Calculated properties

Q: What does HSE06 give for YSeO3F (P21/m)?
A: The volume is 16.7 Å³/atom.

Q: What does PET-OMat-S (machine-learned potential) give for aluminum on the germanium site in Co3 Ge2 Sr1 (P6/mmm) (sublattice concentration 1/12)?
A: The substitution energy is 0.27 eV.